Computed values

- MgBi4O8 [P-1], (001) plane strained biaxially by +2%, remaining dimensions unchanged: MS1 calculated minimum direct energy gap 1.309 eV